rev-vdW-DF2 predicts that the dissociation of adsorbed Si3H8 into adsorbed SiH3SiHSiH3 and H on I-covered, Si-terminated tetragonal MoSi2(112) (5.6 I nm⁻²) (A = 1.24 nm²) (remark: the barrier may be far too high, as the path may not begin at the reactant's lowest pose; the surface itself rearranges; the layer rearranges into a higher form than its reference, and a lower one may exist; the search may have missed a lower arrangement of the layer) has a Si–H distance in the transition state, breaking bond of 1.95 Å, a magnitude of the imaginary vibrational wavenumber at the saddle point, slab kept rigid of 450 cm⁻¹, a net Bader charge of the adsorbate at the transition state of -0.28 e and a ZPVE correction to the forward barrier height of -0.11 eV.